Calculated properties

Calculations on the reaction NiCl2* → NiCl* + Cl* on Ni-terminated δ-Ni2Si(100) (axes b < a < c) precovered with 13.4 Si per nm² (1.05 nm² cell) with harmonic transition-state theory on RPBE//rev-vdW-DF2 (remark: the saddle is mainly another motion than the bond's breaking) yield a log10 γ at 300 °C, γ = reaction probability per gas-surface collision of 0.0.
Calculations on Co incorporated on the Si sublattice (CoSi) in 4H-silicon carbide (4H polytype, charge +1, on the Si site with 4 C at 1.89 to 1.90 Å, atom: Co with 4 C at 1.88 to 1.90 Å, part of the defect) with HSE06 ΔSCF on r²SCAN geometries (remark: such values missed their lab check, which had only other elements) yield a Co 2p core-level binding energy shift relative to interstitial Co in charge state -1 of 4.96 eV.
Calculations on gaseous Pt(OH)(dmap) (name: (1-dimethylamino-2-propoxo)(hydroxo)platinum) with binary-encounter-Bethe (BEB) theory on Hartree-Fock orbitals with an ωB97M-V threshold (remark: not checked against measurements) yield a maximum of the total ionization cross section σ_ion(E) for electron collisions of 23.9 Å² and an electron energy at which the ionization cross section peaks of 82 eV.
Calculations on the gas-phase dissociative ionization e⁻ + InMe3(NCMe) → InMe3 + MeCN⁺ + 2 e⁻ (NCMe: acetonitrile) with CCSD(T)//ωB97X-D3(BJ) (remark: not checked against measurements) yield a thermodynamic energy threshold E_thr at 0 K of 12.62 eV.
With detailed balance with unit sticking on r²SCAN+rVV10//rev-vdW-DF2, we obtain for Al(CH3CH(CH2)CH3)I2 adsorbed on Al/Cu-terminated η2-CuAl(001) (axes b < c < a) (remark: the same calculation in rev-vdW-DF2 missed its lab check on binding energies) a log10 k_des (s⁻¹) at 200 °C of -8.6, a log10 k_des (s⁻¹) at 300 °C of -3.9 and a log10 k_des (s⁻¹) at 400 °C of -0.7.
Calculations on an O atom (bonded to 3 Ga at 1.86 to 1.95 Å) in amorphous Ga-Zn-O with Ga:Zn = 5:1 (defect-free, quenched sample 3) with HSE06 on r²SCAN geometries (remark: such values missed their lab check; a learned potential made the glass) yield a ¹⁷O quadrupole coupling C_Q (eQV_zz/h) of 6.14 MHz.
Calculations on a vacant In site near the interface of HfO2 with In-terminated InAs(001) (1.0 Å into the InAs from interface 2, the lower cation-terminated (001) face of InAs against HfO2, at a site bonded to 2 As + 2 O) with TASK (remark: one site in one model; the defect moves or rebonds away from this site; the same calculation in HSE06 missed its lab check) yield a thermodynamic charge transition level ε(+3/+1) referenced to the InAs valence band maximum of 0.06 eV.
Calculations on the Ge-C pair (Ge(C)–C(i)) in diamond (carbon) (charge -2, Cs symmetry, further mode above the host's phonon bands: the 2nd highest of 3 calculated, largest on a C with 4 C as neighbours) with r2SCAN (remark: the defect has a further local mode, which wasn't calculated) yield a harmonic wavenumber ν̃ of 1429 cm⁻¹.
Calculations on a C atom (bonded to 2 H and 2 C; one of 2 alike) of intact adsorbed BuNH2 on amorphous HfO2 with 6.7 OH groups/nm² (coverage 0.84 per nm²) with r²SCAN ΔSCF on r²SCAN+rVV10 geometries (remark: not checked against measurements; one small patch, and a learned potential made the glass) yield a core-level C 1s binding-energy shift (relative to C bonded to 2 H and 2 C in gaseous BuNH2, a mean over 2 such atoms) of -0.84 eV, an initial-state part of the C 1s shift (relative to C bonded to 2 H and 2 C in gaseous BuNH2, a mean over 2 such atoms) of 0.25 eV and a final-state (screening) part of the C 1s shift (relative to C bonded to 2 H and 2 C in gaseous BuNH2, a mean over 2 such atoms) of -1.09 eV.
With HSE06, we obtain for Mn incorporated on the Zr sublattice (MnZr) in monoclinic zirconium dioxide (charge +2, spin 1/2, about C1 symmetry, nucleus: O with 3 Zr at 2.06 to 2.14 Å, 5.3 Å from the atom with the most spin) (remark: the ground state is unsure; may be spin-contaminated) an isotropic part of the ¹⁷O hyperfine tensor of 10.3 MHz, a uniaxial hyperfine constant b of the oxygen-17 nucleus (A∥ = a + 2b) of 11.8 MHz, a ¹⁷O nuclear quadrupole coupling e²Qq/h of -0.60 MHz, a η_EFG of 0.85, a ∫(ρ↑ − ρ↓) dV over the atom's Voronoi cell of -0.069 electrons and a s-orbital spin population in the atom's PAW sphere of -0.002 electrons.
With RPBE, we obtain for substitutional C on the Si site at the Si-terminated CoSi2(111)/Ti(0001) coincidence interface (one solute atom per 0.86 nm², matched at 7:12 surface cells, rotated by 10.9°, Ti strained by -2.2% and -2.2%) (remark: the same calculation in r2SCAN missed its lab check; an idealized interface, with no sites tried inside the Ti; the partner has distorted; the fracture surfaces are metastable; the interface was relaxed in a higher electronic state; a lower, rearranged form isn't counted; the conductor would break within itself first) a ΔW_sep per solute atom (Rice-Wang), solute on the Ti fracture surface, negative for embrittlement of -0.04 eV.
Calculations on the Σ3 (111) symmetric tilt grain boundary about the [1-10] axis in CsCl-type NiAl, with Ru substituting for Ni (3.52 solute atoms per nm²) with PBEsol + Landauer transport (remark: the same calculation in r2SCAN missed its lab check on pure metals' clean boundaries; may not be converged) yield a ΔRA relative to the clean boundary of 0.192 fΩ m², a RA product of 0.871 fΩ m², a mean electron reflectivity of 48.6 % and an area-normalized Landauer conductance of 0.5577 ×10¹⁵ S/m².
Calculations on interstitial H in amorphous InGaZnO4 (mean over O sites bonded to 1 In + 3 Zn) with r2SCAN (remark: a learned potential made the glass; not checked against measurements) yield an E − ⟨E⟩ over O sites at q = +1 of -0.15 eV.
With optB88-vdW//rev-vdW-DF2, we obtain for the ZrF4* → ZrF3* + F* step on Al-terminated D0₂₃-ZrAl3(110) (remark: this method puts whole depositions too far uphill) a Δ_rE for separately adsorbed species of 0.75 eV.
Calculations on an O atom (neighbours Zn at 1.94 Å (which has 4 O), Ga at 1.96 Å (5 O), Zn at 2.03 Å (4 O), Zn at 2.06 Å (5 O); 3.04 Å from the defect) at an O vacancy holding one H (charge +1; as H on metal; the missing O was bonded to 1 In and 2 Zn; nearest metals Zn at 1.8 Å, In at 2.0 Å, Zn at 2.6 Å, Zn at 3.4 Å and Zn at 3.4 Å) in amorphous 2:1:3 indium-gallium-zinc oxide with HSE06 on r²SCAN geometries (remark: such values missed their lab check; a learned potential made the glass) yield a ¹⁷O quadrupole coupling C_Q (eQV_zz/h) of -2.79 MHz and a quadrupolar asymmetry of 0.51.
Calculations on Rh incorporated on the Al sublattice (RhAl) in α-aluminum oxide (charge -2, spin 1, about C3 symmetry, nucleus: Rh with 6 O at 2.13 to 2.27 Å, part of the defect and with the most spin) with PBEsol on HSE06 geometries yield a ∫(ρ↑ − ρ↓) dV over the atom's Voronoi cell of 1.529 electrons.